Calculated properties

Pd4SnTe5Se5 (No. 156), -0.75% uniaxial strain along [1-100]
functional: LDA
computed electronic band gap: 0.00 eV